Calculated properties

## Pr6RuBr10 [P-1], (001) surface, ending in Br over Br, Br and Pr
r2SCAN+rVV10 results
outer atoms move out from slab middle (Br): 0.04 Å